Calculated properties

rhombohedral CdInAlO4 (R3m) ((0001) biaxial strain, ε∥ = +1.5%, ε⊥ = 0) was studied in DFT (LDA) (remark: doubtful), where its directional harmonic mean hole mass ⟨1/mh*⟩⁻¹ equals 2.806 m₀.

Within r²SCAN+rVV10, alpha-germanium(II) selenide (Pnma) (+0.75% strain applied along the [001] axis) is found to have a directional harmonic mean hole mass ⟨1/mh*⟩⁻¹ of 1.035 m₀, an elastic strain energy of 0.002 meV/atom and a uniaxial stress (+ tensile, − compressive) of 0.140 GPa.

Within rSCAN, trigonal Mg2CdZn3O6 (P3m1) (+2% (11-20) biaxial strain) is found to have a directional harmonic mean hole mass ⟨1/mh*⟩⁻¹ of 1.196 m₀.

Within WC, orthorhombic GeHf3O8 (Immm) is found to have a directional harmonic mean hole mass ⟨1/mh*⟩⁻¹ of 1.820 m₀.

Within DFT (LDA), tetragonal PbWO4 (lead(II) tungstate) (I4_1/amd) is found to have a directional harmonic mean hole mass ⟨1/mh*⟩⁻¹ of 0.803 m₀.

rhombohedral In3AlO6 (R3) was studied in DFT-PBE (remark: doubtful), where its directional harmonic mean hole mass ⟨1/mh*⟩⁻¹ equals 1.706 m₀.

orthorhombic GaB5N4P2 (Amm2) was studied in DFT (LDA) (remark: doubtful), where its directional harmonic mean hole mass ⟨1/mh*⟩⁻¹ equals 0.409 m₀.

Within DFT-PBE, monoclinic YSc6InN8 (C2/m) (pressure: 12 GPa) is found to have a directional harmonic mean hole mass ⟨1/mh*⟩⁻¹ of 0.387 m₀.